Calculated properties

- wurtzite AlN in P63mc, Y on Al's site next to a vacancy of Al, charge -2, spin 1/2, about Cs symmetry, nucleus: N with 4 Al at 1.87 to 2.23 Å, 2.82 Å from the atom with the most spin: r2SCAN on HSE06 geometries ¹⁴N NQCC 0.48 MHz, local spin population from Voronoi analysis 0.064 electrons
- GaN, In_Ga-V_Ga pair, charge 0, spin 3/2, about Cs symmetry, nucleus: N with 3 Ga at 1.94 Å, with the most spin: r2SCAN on HSE06 geometries ¹⁴N NQCC 3.54 MHz, local spin population from Voronoi analysis 0.769 electrons
- Si2N2O in Cmc21, Ni on Si's site, charge -1, spin 3/2, about C1 symmetry, nucleus: N with 2 Si at 1.68 Å and 1 Ni at 1.87 Å, 1.87 Å from the atom with the most spin: r2SCAN on HSE06 geometries ¹⁴N NQCC -1.48 MHz, local spin population from Voronoi analysis 0.211 electrons
- beta-Si3N4 in P63/m, interstitial Ir, charge 0, spin 1/2, about C1 symmetry, nucleus: N with 3 Si at 1.75 Å, 2.76 Å from the atom with the most spin: r2SCAN on HSE06 geometries ¹⁴N NQCC -1.73 MHz, local spin population from Voronoi analysis 0.042 electrons
- c-BN, Mg_B-Mg_B pair, charge 0, spin 1, about C2v symmetry, nucleus: N with 2 B at 1.46 to 1.47 Å and 2 Mg at 1.86 Å, with the most spin: r2SCAN on HSE06 geometries (remark: probably depends on the cell's size; the sign means little, as η is near 1) ¹⁴N NQCC -2.78 MHz